Within PET-OMat-S (machine-learned potential), manganese substituting for cobalt (next to 2 Co, 4 Cr and 6 Hf) in HfCrCo in Amm2, #38 (substituted fraction x = 1/12) is found to have a substitution energy E_sub of 0.11 eV.
A neutral copper vacancy defect in MgCu₂Zn₁₀ in P1̄, #2 (26-atom host supercell) was studied in DFT-PBEsol, where its density of states within about 0.4 eV of the Fermi energy equals 0.302 states/eV per atom.